1. KGd2NbO6 (space group C2/m), 155Gd Mössbauer resonance: r2SCAN meta-GGA mean IS (vs. SmPd3 source) 0.56 mm/s
2. Cs2Gd2SeS3 (space group P3m1), 155Gd Mössbauer resonance: r²SCAN+rVV10 mean IS (vs. SmPd3 source) 0.52 mm/s
3. Gd5O4(TeO3)2Cl3 (space group C2/m), 155Gd Mössbauer resonance: r2SCAN meta-GGA mean IS (vs. SmPd3 source) 0.54 mm/s
4. Gd2I5 (space group P21/m), 155Gd Mössbauer spectrum: r²SCAN+rVV10 mean IS (vs. SmPd3 source) 0.65 mm/s
5. Gd5Pb3 (space group P63/mcm), 155Gd Mössbauer resonance: r2SCAN meta-GGA mean IS (vs. SmPd3 source) 0.44 mm/s
6. Gd5O4(SeO3)2Cl3 (space group C2/m), 155Gd Mössbauer resonance: r2SCAN meta-GGA mean IS (vs. SmPd3 source) 0.55 mm/s
7. Gd2OSeF2 (space group P63/m), 155Gd Mössbauer resonance: r2SCAN meta-GGA mean IS (vs. SmPd3 source) 0.58 mm/s
8. Gd5Y11O24 (space group P1), 155Gd Mössbauer resonance: r2SCAN meta-GGA mean IS (vs. SmPd3 source) 0.48 mm/s
9. Gd2Cl3 (gadolinium sesquichloride) (space group C2/m), 155Gd Mössbauer resonance: r²SCAN+rVV10 mean IS (vs. SmPd3 source) 0.51 mm/s
10. Gd2AlSiI2 (space group P3m1), 155Gd Mössbauer spectrum: r²SCAN+rVV10 mean IS (vs. SmPd3 source) 0.62 mm/s
11. Gd3NbO7 (space group P-1), 155Gd Mössbauer resonance: r2SCAN meta-GGA mean IS (vs. SmPd3 source) 0.54 mm/s
12. Gd3OsO7 (space group Amm2), 155Gd Mössbauer resonance: r2SCAN meta-GGA mean IS (vs. SmPd3 source) 0.55 mm/s
13. Gd5Mo2O12 (space group P1), 155Gd Mössbauer resonance: r2SCAN meta-GGA mean IS (vs. SmPd3 source) 0.53 mm/s
14. Gd2V2O7 (space group P-1), 155Gd Mössbauer resonance: r2SCAN meta-GGA mean IS (vs. SmPd3 source) 0.57 mm/s
15. Gd2TiO5 (space group P21/c), 155Gd Mössbauer resonance: r2SCAN meta-GGA mean IS (vs. SmPd3 source) 0.54 mm/s
16. Gd6C3Cl5 (space group C2/m), 155Gd Mössbauer resonance: r2SCAN meta-GGA mean IS (vs. SmPd3 source) 0.44 mm/s